Computed values

Compound, System, Functional, Remark, Result
"In-Ga-Zn oxide (amorphous, 2:1:3 metal atomic ratio)", "In atom (bonded to 5 O; 3.59 Å from the defect) at an O vacancy with one H 2.6 Å away (charge -1; as H on metal; the missing O was bonded to 3 In and 1 Zn; the metals nearest to the vacant site are In at 1.8 Å, Zn at 2.3 Å, In at 2.3 Å, In at 2.6 Å and Zn at 2.8 Å)", r²SCAN, "such values missed their lab check, which had only other elements; a learned potential made the glass; it may ionize in a larger cell; metals trap two of the electrons, and in HSE06 such forms are almost never as stable as charge +1", quadrupole coupling C_Q of ¹¹⁵In 222 MHz; field-gradient asymmetry η 0.76
"indium gallium oxide (amorphous, 2 In per 1 Ga)", "In atom (bonded to 6 O; 2.54 Å from the defect) at interstitial H (charge +1; as a hydroxyl; nearest metals In at 2.5 Å, In at 2.6 Å, In at 2.8 Å, Ga at 2.9 Å and In at 3.0 Å)", LAK on r2SCAN geometries, "such values missed their lab check, which had only other elements; a learned potential made the glass; includes a lasting rearrangement of the glass; the sign means little, as η is near 1", quadrupole coupling C_Q of ¹¹⁵In -112 MHz
"indium gallium oxide (amorphous, 1 In per 5 Ga)", "In atom (bonded to 6 O; 3.39 Å from the defect) at an O vacancy holding one H (charge -1; as H on metal; the missing O was bonded to 4 Ga; nearest metals Ga at 1.4 Å, Ga at 1.8 Å, Ga at 2.3 Å, Ga at 2.5 Å and Ga at 3.3 Å)", HSE06 on r2SCAN geometries, "such values missed their lab check, which had only other elements; a learned potential made the glass; it may ionize in a larger cell; metals trap two of the electrons, and in HSE06 such forms are almost never as stable as charge +1", quadrupole coupling C_Q of ¹¹⁵In -189 MHz
glassy In₂O₃, "In atom (bonded to 5 O at 2.03 to 2.32 Å), melt-quench model no. 7, without defects", r²SCAN, "such values missed their lab check, which had only other elements; a learned potential made the glass", quadrupole coupling C_Q of ¹¹⁵In -247 MHz; field-gradient asymmetry η 0.55
amorphous In-Zn oxide (In:Zn = 5:1), "In atom (bonded to 5 O at 2.06 to 2.18 Å), defect-free, quenched sample 6", r²SCAN, "such values missed their lab check, which had only other elements; a learned potential made the glass", quadrupole coupling C_Q of ¹¹⁵In 119 MHz; field-gradient asymmetry η 0.58
"indium gallium oxide (amorphous, 1 In per 2 Ga)", "In atom (bonded to 6 O at 2.07 to 2.53 Å), melt-quench model no. 8, without defects", HSE06 on r2SCAN geometries, "such values missed their lab check, which had only other elements; a learned potential made the glass; the sign means little, as η is near 1", quadrupole coupling C_Q of ¹¹⁵In 325 MHz
"In-Ga-Zn oxide (amorphous, 3:1:1 metal atomic ratio)", "In atom (bonded to 5 O; 3.37 Å from the defect) at interstitial H (charge -1; as H on metal; nearest metals Ga at 1.8 Å, In at 1.9 Å, Zn at 3.0 Å, In at 3.4 Å and In at 3.4 Å)", LAK on r2SCAN geometries, "such values missed their lab check, which had only other elements; a learned potential made the glass; usually not the lowest form at this charge", quadrupole coupling C_Q of ¹¹⁵In -66 MHz
"In-Ga-Zn oxide (amorphous, 2:3:1 metal atomic ratio)", "In atom (bonded to 6 O at 2.05 to 2.44 Å), melt-quench model no. 3, without defects", r²SCAN, "such values missed their lab check, which had only other elements; a learned potential made the glass", quadrupole coupling C_Q of ¹¹⁵In 311 MHz; field-gradient asymmetry η 0.47
"indium gallium oxide (amorphous, 3 In per 1 Ga)", "In atom (bonded to 6 O at 2.12 to 2.19 Å), melt-quench model no. 8, without defects", r²SCAN, "such values missed their lab check, which had only other elements; a learned potential made the glass; the sign means little, as η is near 1", quadrupole coupling C_Q of ¹¹⁵In 85 MHz; field-gradient asymmetry η 0.94
"In-Ga-Zn oxide (amorphous, 10:1:1 metal atomic ratio)", "In atom (bonded to 6 O; 3.30 Å from the defect) at interstitial H (charge +1; as a hydroxyl; nearest metals In at 2.7 Å, In at 2.7 Å, In at 2.9 Å, Zn at 3.1 Å and In at 3.1 Å)", r²SCAN, "such values missed their lab check, which had only other elements; a learned potential made the glass", quadrupole coupling C_Q of ¹¹⁵In -169 MHz; field-gradient asymmetry η 0.85
"In-Ga-Zn oxide (amorphous, 5:1:6 metal atomic ratio)", "In atom (bonded to 5 O at 2.12 to 2.34 Å), melt-quench model no. 6, without defects", HSE06 on r2SCAN geometries, "such values missed their lab check, which had only other elements; a learned potential made the glass", quadrupole coupling C_Q of ¹¹⁵In 257 MHz
amorphous In-Ga-Zn oxide (In:Ga:Zn = 1:1:2), "In atom (bonded to 5 O; to 6 O without the defect; 3.21 Å from the defect) at interstitial H (charge +1; as a hydroxyl; nearest metals Zn at 2.4 Å, Zn at 2.4 Å, Zn at 2.5 Å, In at 2.7 Å and Zn at 2.8 Å)", HSE06 on r2SCAN geometries, "such values missed their lab check, which had only other elements; a learned potential made the glass; includes a lasting rearrangement of the glass", quadrupole coupling C_Q of ¹¹⁵In 138 MHz
"In-Ga-Zn oxide (amorphous, 2:1:1 metal atomic ratio)", "In atom (bonded to 6 O; 3.99 Å from the defect) at an O vacancy holding one H (charge -1; as H on metal; the missing O was bonded to 2 In and 1 Ga; nearest metals In at 2.0 Å, In at 2.1 Å, Ga at 2.1 Å, Zn at 2.7 Å and Zn at 3.2 Å)", r²SCAN, "such values missed their lab check, which had only other elements; a learned potential made the glass; it may ionize in a larger cell; metals trap two of the electrons, and in HSE06 such forms are almost never as stable as charge +1", quadrupole coupling C_Q of ¹¹⁵In -150 MHz; field-gradient asymmetry η 0.31
"In-Ga-Zn oxide (amorphous, 3:2:1 metal atomic ratio)", "In atom (bonded to 6 O; 3.96 Å from the defect) at an O vacancy with two H 2.1 and 4.1 Å away (charge +2; as one H on metal and a hydroxyl; the missing O was bonded to 1 In and 2 Ga; the metals nearest to the vacant site are Ga at 2.4 Å, In at 2.5 Å, Ga at 2.6 Å, In at 3.2 Å and In at 3.3 Å)", r²SCAN, "such values missed their lab check, which had only other elements; a learned potential made the glass", quadrupole coupling C_Q of ¹¹⁵In 132 MHz; field-gradient asymmetry η 0.82
"indium zinc oxide (amorphous, 1 In per 2 Zn)", "In atom (bonded to 5 O at 2.08 to 2.25 Å), melt-quench model no. 6, without defects", r²SCAN, "such values missed their lab check, which had only other elements; a learned potential made the glass", quadrupole coupling C_Q of ¹¹⁵In 223 MHz; field-gradient asymmetry η 0.77
amorphous In-Zn oxide (In:Zn = 2:1), "In atom (with a share of the trapped electrons; neighbours O at 2.06, 2.14, 2.21 and 2.24 Å; nearest metal Zn at 2.73 Å; 5.04 Å from the defect) at interstitial H (charge -1; as a hydroxyl; nearest metals Zn at 2.3 Å, Zn at 2.4 Å, Zn at 2.7 Å, In at 2.7 Å and In at 3.0 Å)", LAK on r2SCAN geometries, "such values missed their lab check, which had only other elements; a learned potential made the glass; it may ionize in a larger cell; metals trap two of the electrons, and in HSE06 such forms are almost never as stable as charge +1", quadrupole coupling C_Q of ¹¹⁵In 125 MHz; field-gradient asymmetry η 0.70
"indium gallium oxide (amorphous, 1 In per 1 Ga)", "In atom (bonded to 6 O; 2.77 Å from the defect) at interstitial H (charge -1; as H on metal; nearest metals Ga at 1.5 Å, In at 2.0 Å, In at 2.8 Å, Ga at 3.1 Å and In at 3.5 Å)", LAK on r2SCAN geometries, "such values missed their lab check, which had only other elements; a learned potential made the glass; usually not the lowest form at this charge", quadrupole coupling C_Q of ¹¹⁵In -97 MHz
"In-Ga-Zn oxide (amorphous, 1:2:1 metal atomic ratio)", "In atom (bonded to 7 O at 2.17 to 2.59 Å), melt-quench model no. 7, without defects", HSE06 on r2SCAN geometries, "such values missed their lab check, which had only other elements; a learned potential made the glass", quadrupole coupling C_Q of ¹¹⁵In 158 MHz
"indium zinc oxide (amorphous, 1 In per 1 Zn)", "In atom (bonded to 6 O; 3.80 Å from the defect) at an O vacancy (charge 0; the missing O was bonded to 2 In and 2 Zn; nearest metals In at 1.7 Å, In at 2.0 Å, Zn at 2.1 Å, Zn at 2.5 Å and In at 3.6 Å)", HSE06 on r2SCAN geometries, "such values missed their lab check, which had only other elements; a learned potential made the glass", quadrupole coupling C_Q of ¹¹⁵In -199 MHz
a-InGaZnO₄ obtained at a quenching rate of 270 K ps⁻¹, "In atom (bonded to 5 O and 1 H; to 6 O without the defect; 1.93 Å from the defect) at an O vacancy with one H 3.0 Å away (charge -1; as H on metal; the missing O was bonded to 1 In, 1 Ga and 1 Zn; the metals nearest to the vacant site are Zn at 1.6 Å, In at 2.0 Å, Ga at 2.5 Å, Zn at 3.1 Å and Zn at 3.5 Å)", LAK on r2SCAN geometries, "such values missed their lab check, which had only other elements; a learned potential made the glass; it may ionize in a larger cell; metals trap two of the electrons, and in HSE06 such forms are almost never as stable as charge +1; includes a lasting rearrangement of the glass", quadrupole coupling C_Q of ¹¹⁵In 189 MHz
"In-Ga-Zn oxide (amorphous, 4:1:1 metal atomic ratio)", "In atom (bonded to 6 O; 3.89 Å from the defect) at an O vacancy with one H 4.2 Å away (charge -1; as H on metal; the missing O was bonded to 1 In and 2 Ga; the metals nearest to the vacant site are Zn at 1.7 Å, In at 1.8 Å, In at 2.3 Å, In at 2.4 Å and Ga at 3.5 Å)", LAK on r2SCAN geometries, "such values missed their lab check, which had only other elements; a learned potential made the glass; metals trap two of the electrons, and in HSE06 such forms are almost never as stable as charge +1", quadrupole coupling C_Q of ¹¹⁵In 232 MHz
amorphous In-Ga-Zn oxide (In:Ga:Zn = 5:1:3), "In atom (bonded to 6 O; 3.48 Å from the defect) at an O vacancy holding one H (charge +1; as H on metal; the missing O was bonded to 1 In, 1 Ga and 1 Zn; nearest metals Ga at 1.7 Å, Zn at 1.8 Å, In at 2.3 Å, Zn at 3.4 Å and In at 3.5 Å)", r²SCAN, "such values missed their lab check, which had only other elements; a learned potential made the glass", quadrupole coupling C_Q of ¹¹⁵In 113 MHz; field-gradient asymmetry η 0.40
"In-Ga-Zn oxide (amorphous, 1:3:6 metal atomic ratio)", "In atom (bonded to 5 O; 3.19 Å from the defect) at interstitial H (charge -1; as a hydroxyl; nearest metals Zn at 2.6 Å, Zn at 2.7 Å, Zn at 2.9 Å, Ga at 3.0 Å and In at 3.2 Å)", LAK on r2SCAN geometries, "such values missed their lab check, which had only other elements; a learned potential made the glass; it may ionize in a larger cell; metals trap two of the electrons, and in HSE06 such forms are almost never as stable as charge +1; the sign means little, as η is near 1", quadrupole coupling C_Q of ¹¹⁵In 121 MHz